DFT results

crystal & symmetry & system & functional & distance between the In-P neighbours that the load stretches most (at 20% tensile strain) [Å] \\
\hline
InP & F-43m & ordered alloy with Mg on 1 of 8 In sites, neutral In7MgP8 cell of symmetry F-43m, in tension along [111], other stresses relaxed & r2SCAN meta-GGA & 3.683 \\